Computed values

Q: What does r²SCAN give for Sc3Cu2Ag3 (P-62m)?
A: The spectral width of the hyperbolic regime is 0.00 eV and the ⟨ε<sub>2</sub>^inter⟩ (800–2500 nm) is 41.

Task: estimate the r²SCAN result for thallium yttrium copper sulfide (Tl<sub>2</sub>Y<sub>4</sub>Cu<sub>4</sub>S<sub>9</sub>) (No. 12).
Answer: 3p-projected electron count per S site in the occupied bands 4.8 and band center ε_3p − E<sub>VBM</sub> of occupied S states -3.36 eV

Q: What does r2SCAN+U give for magnesium manganese oxide (Mg<sub>2</sub>Mn<sub>3</sub>O<sub>8</sub>) (No. 166)?
A: The valence band edge splitting ΔE<sub>v</sub> between spin channels is 0.17 eV and the spin splitting between the conduction band edges is 0.32 eV.

Task: estimate the r2SCAN+rVV10 result for C<sub>14</sub>H<sub>12</sub>O<sub>5</sub> (No. 2).
Answer: shortest C–H distance 1.08 Å, shortest C–O distance 1.21 Å and d<sub>NN</sub>(C–C) 1.36 Å